Q: What does r2SCAN+rVV10 give for KPb2I5 (space group I4/mcm, no. 140)?
A: The rms displacement along one axis at 298 K (K) is 0.206 Å, the rms displacement along one axis at 298 K (Pb) is 0.183 Å and the rms displacement along one axis at 298 K (I) is 0.161 Å.